compound & space group & system & method & remark & result & experiment \\
\hline
(111) face-centered cubic gold surface & - & 9.5 Å thick film & DFT-LDA & doubtful: it includes the strain energy of another functional's geometry & surface energy 1.2 J/m² & Au (Fm-3m): mean surface energy = 1.39 J/m² (at melting point) \\
(11$\bar{2}$0) InGaAlAs$_{3}$ surface & #156 & 8.2 Å thick film & HSE06@PBE & - & electron affinity 3.8 eV & - \\
Mo$_{3}$Al & #71 & - & SevenNet-l3i5 (machine-learned potential) & - & volume 16 Å³ per atom & - \\
(11$\bar{2}$0) InGa$_{4}$As$_{4}$Sb surface & #160 & 6.2 Å thick film & PET-OMat-S+D3(BJ) (machine-learned potential) & - & surface energy 0.7 J/m² & - \\
ScHf2C3 & P-3m1 & (10-10) surface, 11.3 Å film & SevenNet-0 (machine-learned potential) & - & surface energy 3.4 J/m² & - \\
GeSi$_{2}$C$_{2}$Sn & #156 & neutral point defect V$_\text{C}$ (next to 4 Si), 24-atom simulation cell & DFT (PBEsol) & - & density of states within about 0.4 eV of the Fermi level 0.223 states/eV per atom & - \\
PtCu5 & C2/m & (100) surface, 12.9 Å film & EAM (force field) & - & surface energy 1.9 J/m² & - \\
Si4Ge3C & Pm & - & DFT-LDA & - & density of states within about 0.4 eV of the Fermi level 0.152 states/eV per atom & - \\
(110) H$_{4}$NBr surface & #215 & 14.0 Å thick film & PBE+D3(BJ) & - & ionization potential 5.5 eV & - \\
P-copper tungsten sulfide & - & two-dimensional structure, 3L & vdW-DF-cx & - & ionization potential 5.8 eV & - \\
Ba$_{2}$SrHfTi$_{2}$O$_{9}$ & #156 & - & HSE03 & - & theoretical widest gap near the Fermi level 3.401 eV; theoretical gap between filled and empty levels 3.401 eV & - \\
AlBAs2 & P-4m2 & Si substituting for B, 12.5% Si & DFT (PBE) & - & lattice constant a 3.740 Å; lattice constant c 5.446 Å; mean distance from the doped site to its 4 nearest neighbours 2.441 Å; change in volume per atom 2.753 % & - \\